compound & system & theory & remark & result \\
\hline
isolated system of one neutral arsenic atom and one neutral barium atom & b = 0 trajectory on the lowest electronic state found, as a function of relative translational energy & scalar-relativistic CCSD(T) & not checked against measurements & distance of closest approach at 1 eV 2.163 Å; distance of closest approach at 3 eV 2.027 Å; distance of closest approach at 100 eV 1.205 Å; distance of closest approach at 300 eV 0.927 Å \\
isolated system of one neutral chlorine atom and one neutral zirconium atom & b = 0 trajectory on the lowest electronic state found, as a function of relative translational energy & scalar-relativistic r2SCAN & not checked against measurements; r2SCAN's free Zr atom has a configuration that isn't the lowest in CCSD(T) & distance of closest approach at 1 eV 1.736 Å; distance of closest approach at 3 eV 1.675 Å; distance of closest approach at 10 eV 1.533 Å; distance of closest approach at 30 eV 1.326 Å; distance of closest approach at 100 eV 1.047 Å \\
isolated system of one neutral titanium atom and one neutral iridium atom & b = 0 trajectory on the lowest electronic state found, as a function of relative translational energy & scalar-relativistic ωB97M-V & not checked against measurements; lacks spin-orbit coupling, which matters here & distance of closest approach at 1 eV 1.586 Å; distance of closest approach at 3 eV 1.535 Å; distance of closest approach at 10 eV 1.424 Å; distance of closest approach at 30 eV 1.268 Å; distance of closest approach at 100 eV 1.054 Å \\
an isolated pair of neutral Ti and Bi atoms & lowest electronic state found, head-on collision, by centre-of-mass energy & scalar-relativistic ωB97M-V & not checked against measurements & distance of closest approach at 300 eV 0.903 Å; distance of closest approach at 1000 eV 0.655 Å; distance of closest approach at 3000 eV 0.466 Å \\
isolated system of one neutral nickel atom and one neutral silver atom & b = 0 trajectory on the lowest electronic state found, as a function of relative translational energy & scalar-relativistic r2SCAN & not checked against measurements & distance of closest approach at 1 eV 1.835 Å; distance of closest approach at 3 eV 1.729 Å; distance of closest approach at 10 eV 1.544 Å; distance of closest approach at 30 eV 1.327 Å; distance of closest approach at 100 eV 1.067 Å; distance of closest approach at 300 eV 0.830 Å \\
isolated system of one neutral oxygen atom and one neutral hafnium atom & b = 0 trajectory on the lowest electronic state found, as a function of relative translational energy & scalar-relativistic PBE0 & not checked against measurements; lacks spin-orbit coupling, which matters here & distance of closest approach at 1 eV 1.302 Å; distance of closest approach at 3 eV 1.272 Å; distance of closest approach at 10 eV 1.193 Å; distance of closest approach at 30 eV 1.058 Å; distance of closest approach at 100 eV 0.860 Å \\
an isolated pair of neutral N and Zr atoms & lowest electronic state found, head-on collision, by centre-of-mass energy & scalar-relativistic LDA & not checked against measurements & distance of closest approach at 1 eV 1.254 Å; distance of closest approach at 3 eV 1.223 Å; distance of closest approach at 10 eV 1.142 Å; distance of closest approach at 30 eV 1.011 Å; distance of closest approach at 100 eV 0.820 Å; distance of closest approach at 300 eV 0.624 Å \\
isolated system of one neutral iridium atom and one neutral gold atom & b = 0 trajectory on the lowest electronic state found, as a function of relative translational energy & scalar-relativistic LDA & not checked against measurements; lacks spin-orbit coupling, which matters here & distance of closest approach at 1 eV 1.902 Å; distance of closest approach at 3 eV 1.835 Å; distance of closest approach at 10 eV 1.689 Å; distance of closest approach at 30 eV 1.499 Å; distance of closest approach at 100 eV 1.251 Å \\
isolated system of one neutral argon atom and one neutral niobium atom & b = 0 trajectory on the lowest electronic state found, as a function of relative translational energy & scalar-relativistic r2SCAN & not checked against measurements & distance of closest approach at 1000 eV 0.553 Å; distance of closest approach at 3000 eV 0.3786 Å \\
isolated system of one neutral fluorine atom and one neutral gold atom & b = 0 trajectory on the lowest electronic state found, as a function of relative translational energy & scalar-relativistic ωB97M-V & not checked against measurements & distance of closest approach at 1 eV 1.516 Å; distance of closest approach at 3 eV 1.457 Å; distance of closest approach at 10 eV 1.331 Å; distance of closest approach at 30 eV 1.162 Å; distance of closest approach at 100 eV 0.936 Å; distance of closest approach at 300 eV 0.720 Å \\
isolated system of one neutral molybdenum atom and one neutral osmium atom & b = 0 trajectory on the lowest electronic state found, as a function of relative translational energy & scalar-relativistic CCSD(T) & not checked against measurements; lacks spin-orbit coupling, which matters here & distance of closest approach at 30 eV 1.370 Å \\
isolated system of one neutral yttrium atom and one neutral xenon atom & b = 0 trajectory on the lowest electronic state found, as a function of relative translational energy & scalar-relativistic Hartree-Fock & not checked against measurements & distance of closest approach at 1 eV 2.888 Å; distance of closest approach at 3 eV 2.451 Å; distance of closest approach at 10 eV 2.039 Å; distance of closest approach at 30 eV 1.682 Å; distance of closest approach at 100 eV 1.300 Å; distance of closest approach at 300 eV 0.982 Å \\
isolated system of one neutral boron atom and one neutral yttrium atom & b = 0 trajectory on the lowest electronic state found, as a function of relative translational energy & scalar-relativistic ωB97M-V & not checked against measurements & distance of closest approach at 1000 eV 0.3742 Å; distance of closest approach at 3000 eV 0.2273 Å \\
an isolated pair of neutral Al and Mo atoms & lowest electronic state found, head-on collision, by centre-of-mass energy & scalar-relativistic Hartree-Fock & not checked against measurements & distance of closest approach at 1 eV 2.224 Å; distance of closest approach at 3 eV 1.963 Å; distance of closest approach at 10 eV 1.617 Å; distance of closest approach at 30 eV 1.313 Å; distance of closest approach at 100 eV 1.018 Å; distance of closest approach at 300 eV 0.748 Å \\
isolated system of one neutral iron atom and one neutral germanium atom & b = 0 trajectory on the lowest electronic state found, as a function of relative translational energy & scalar-relativistic PBE0 & not checked against measurements & distance of closest approach at 1000 eV 0.541 Å; distance of closest approach at 3000 eV 0.3836 Å \\
an isolated pair of neutral Ag and Bi atoms & lowest electronic state found, head-on collision, by centre-of-mass energy & scalar-relativistic PBE0 & not checked against measurements; lacks spin-orbit coupling, which matters here & distance of closest approach at 1 eV 2.105 Å; distance of closest approach at 3 eV 1.989 Å; distance of closest approach at 10 eV 1.785 Å; distance of closest approach at 30 eV 1.554 Å; distance of closest approach at 100 eV 1.281 Å \\
isolated system of one neutral fluorine atom and one neutral magnesium atom & b = 0 trajectory on the lowest electronic state found, as a function of relative translational energy & scalar-relativistic PBE0 & not checked against measurements & distance of closest approach at 1000 eV 0.315 Å; distance of closest approach at 3000 eV 0.1838 Å \\
isolated system of one neutral molybdenum atom and one neutral mercury atom & b = 0 trajectory on the lowest electronic state found, as a function of relative translational energy & scalar-relativistic LDA & not checked against measurements & distance of closest approach at 1 eV 2.214 Å; distance of closest approach at 3 eV 2.049 Å; distance of closest approach at 10 eV 1.794 Å; distance of closest approach at 30 eV 1.524 Å; distance of closest approach at 100 eV 1.225 Å; distance of closest approach at 300 eV 0.977 Å \\
an isolated pair of neutral Se and Rh atoms & lowest electronic state found, head-on collision, by centre-of-mass energy & scalar-relativistic MP2 & not checked against measurements; far from CCSD(T), as second order isn't enough & distance of closest approach at 10 eV 1.512 Å \\
isolated system of one neutral titanium atom and one neutral rubidium atom & b = 0 trajectory on the lowest electronic state found, as a function of relative translational energy & scalar-relativistic CCSD(T) & not checked against measurements; less sure, as one determinant describes the pair poorly & distance of closest approach at 1 eV 2.398 Å; distance of closest approach at 3 eV 2.034 Å \\
isolated system of one neutral yttrium atom and one neutral hafnium atom & b = 0 trajectory on the lowest electronic state found, as a function of relative translational energy & scalar-relativistic MP2 & not checked against measurements; lacks spin-orbit coupling, which matters here; far from CCSD(T), as second order isn't enough & distance of closest approach at 10 eV 1.664 Å \\
isolated system of one neutral vanadium atom and one neutral zinc atom & b = 0 trajectory on the lowest electronic state found, as a function of relative translational energy & scalar-relativistic PBE0 & not checked against measurements & distance of closest approach at 1 eV 2.032 Å; distance of closest approach at 3 eV 1.829 Å; distance of closest approach at 10 eV 1.525 Å; distance of closest approach at 30 eV 1.246 Å; distance of closest approach at 100 eV 0.968 Å; distance of closest approach at 300 eV 0.731 Å \\
isolated system of one neutral oxygen atom and one neutral cadmium atom & b = 0 trajectory on the lowest electronic state found, as a function of relative translational energy & scalar-relativistic MP2 & not checked against measurements & distance of closest approach at 1000 eV 0.4596 Å; distance of closest approach at 3000 eV 0.2973 Å \\
isolated system of one neutral zinc atom and one neutral selenium atom & b = 0 trajectory on the lowest electronic state found, as a function of relative translational energy & scalar-relativistic Hartree-Fock & not checked against measurements & distance of closest approach at 1 eV 1.935 Å; distance of closest approach at 3 eV 1.755 Å; distance of closest approach at 10 eV 1.520 Å; distance of closest approach at 30 eV 1.274 Å; distance of closest approach at 100 eV 1.008 Å; distance of closest approach at 300 eV 0.800 Å \\
isolated system of one neutral silicon atom and one neutral sulfur atom & b = 0 trajectory on the lowest electronic state found, as a function of relative translational energy & scalar-relativistic LDA & not checked against measurements & distance of closest approach at 1000 eV 0.4144 Å; distance of closest approach at 3000 eV 0.2502 Å \\
isolated system of one neutral niobium atom and one neutral mercury atom & b = 0 trajectory on the lowest electronic state found, as a function of relative translational energy & scalar-relativistic MP2 & not checked against measurements & distance of closest approach at 1 eV 2.252 Å; distance of closest approach at 3 eV 2.064 Å; distance of closest approach at 10 eV 1.797 Å; distance of closest approach at 30 eV 1.525 Å; distance of closest approach at 100 eV 1.227 Å; distance of closest approach at 300 eV 0.978 Å \\
isolated system of one neutral copper atom and one neutral selenium atom & b = 0 trajectory on the lowest electronic state found, as a function of relative translational energy & scalar-relativistic r2SCAN & not checked against measurements & distance of closest approach at 1000 eV 0.574 Å; distance of closest approach at 3000 eV 0.3999 Å \\
an isolated pair of neutral Ca and Ir atoms & lowest electronic state found, head-on collision, by centre-of-mass energy & scalar-relativistic r2SCAN & not checked against measurements & distance of closest approach at 300 eV 0.846 Å; distance of closest approach at 1000 eV 0.623 Å; distance of closest approach at 3000 eV 0.4421 Å \\
an isolated pair of neutral Ne and I atoms & lowest electronic state found, head-on collision, by centre-of-mass energy & scalar-relativistic Hartree-Fock & not checked against measurements & distance of closest approach at 1 eV 2.299 Å; distance of closest approach at 3 eV 1.954 Å; distance of closest approach at 10 eV 1.572 Å; distance of closest approach at 30 eV 1.261 Å; distance of closest approach at 100 eV 0.984 Å; distance of closest approach at 300 eV 0.748 Å \\
isolated system of one neutral oxygen atom and one neutral niobium atom & b = 0 trajectory on the lowest electronic state found, as a function of relative translational energy & scalar-relativistic CCSD(T) & not checked against measurements & distance of closest approach at 1 eV 1.271 Å; distance of closest approach at 3 eV 1.239 Å; distance of closest approach at 10 eV 1.156 Å; distance of closest approach at 30 eV 1.020 Å; distance of closest approach at 100 eV 0.829 Å; distance of closest approach at 300 eV 0.644 Å \\
an isolated pair of neutral Cl and Kr atoms & lowest electronic state found, head-on collision, by centre-of-mass energy & scalar-relativistic CCSD(T) & not checked against measurements & distance of closest approach at 1000 eV 0.531 Å \\
isolated system of one neutral chlorine atom and one neutral antimony atom & b = 0 trajectory on the lowest electronic state found, as a function of relative translational energy & scalar-relativistic CCSD(T) & not checked against measurements & distance of closest approach at 1000 eV 0.587 Å \\